Calculated properties

| compound | symmetry | system | method | remark | M_tot per cell [Bohr magnetons] | highest spin magnetic moment among all atomic sites [Bohr magnetons] |
|---|---|---|---|---|---|---|
| KCoO2 | I-4 | neutral cobalt vacancy, 32-atom simulation cell | PBE | doubtful: the moment doesn't fit the electron count, so bands are partly filled on this k-mesh | 6.076 | 2.409 |
| GaAl5N6 | Cm | neutral hydrogen interstitial, 36-atom simulation cell | LDA | - | 0.926 | 0.237 |
| Ge3Si3N8 | P-6 | aluminum-on-germanium substitution, site fraction 1/6 | PBE | doubtful: the moment doesn't fit the electron count, so bands are partly filled on this k-mesh | 0.852 | 0.098 |
| YScInN3 | Imm2 | carbon-on-nitrogen substitution (next to 1 In, 4 Sc and 1 Y), 16.7% C doping, -1% biaxial strain in the (100) plane | SCAN | doubtful: the moment doesn't fit the electron count, so bands are partly filled on this k-mesh | 0.821 | 0.232 |
| cristobalite-type BPO4 | I-4 | tin-on-phosphorus substitution, site fraction 1/5 | r2SCAN | - | 1 | 0.147 |
| CoCl2 | I-42d | bismuth-on-cobalt substitution, site fraction 1/10 | PBE | - | 2.006 | 2.326 |
| SnSi3C4 | P3m1 | neutral tin vacancy, 32-atom simulation cell | r2SCAN | doubtful: the moment doesn't fit the electron count, so bands are partly filled on this k-mesh | 1.125 | 0.381 |
| Al2TeSe | P6_3mc | antimony-on-selenium substitution, site fraction 1/8 | r2SCAN | - | 1 | 0.174 |
| SnSi2O6 | C2 | aluminum-on-tin substitution, site fraction 1/4 | PBEsol+D3(BJ) | - | 1 | 0.146 |
| InGa2AlO6 | R3 | neutral gallium vacancy (site 1 of 2), 40-atom simulation cell | PBEsol | - | 3 | 0.291 |
| InGaP2 | P3m1 | neutral indium vacancy, 36-atom simulation cell | r2SCAN | doubtful | 0.250 | 0.048 |
| w-BN | P6_3mc | carbon-on-nitrogen substitution, site fraction 1/24 | PBEsol | doubtful | 0.310 | 0.048 |